Crystal, Method, Remark, Result
"AlP(110) deposited on CaCl₂(110), coincidence cell 2", r2SCAN+rVV10, -, work of separation 0.557 J/m²; shortest interatomic distance across the interface 2.26 Å; interface dipole potential step ΔV 0.148 eV
MgSe0.1875Te0.8125/MgTe on Hg0.625Zn0.375Te(110), HSE06+SOC, -, conduction band step from MgSe₀.₁₈₇₅Te₀.₈₁₂₅ to MgTe 0.283 eV; valence band step from MgTe to MgSe₀.₁₈₇₅Te₀.₈₁₂₅ -0.121 eV; computed energy gap of MgSe₀.₁₈₇₅Te₀.₈₁₂₅ 2.85 eV; computed energy gap of MgTe 3.02 eV
NbO(100) deposited on TiN(100), r2SCAN+rVV10, -, work of separation 4.21 J/m²; shortest interatomic distance across the interface 2.15 Å; Φ(NbO) − Φ(TiN) 0.589 eV
"Fm-3m ScN(100) on Fd-3m Si(110), fit 2", r2SCAN+rVV10 with HSE06 band edges, -, valence band step from Si to ScN -0.300 eV; conduction band step from Si to ScN -0.492 eV
YF₃(101) with a Ba₂NF(0001) overlayer, r2SCAN+rVV10 with HSE06 band edges, -, valence band step from YF₃ to Ba₂NF 6.75 eV; conduction band step from YF₃ to Ba₂NF -1.72 eV
Al₄C₃(0001) deposited on LaYO₃(110), r2SCAN+rVV10, -, work of separation 1.28 J/m²; shortest interatomic distance across the interface 1.83 Å; interface dipole potential step ΔV 1.94 eV
BaMoO₃(100) deposited on Cu₂CdSiTe₄(001), r2SCAN+rVV10, this method failed a lab check: work of separation, work of separation 0.751 J/m²
Pd₃Sn(111) deposited on hexagonal MoTe₂(0001), r2SCAN+rVV10, this method failed a lab check: work of separation, work of separation 0.896 J/m²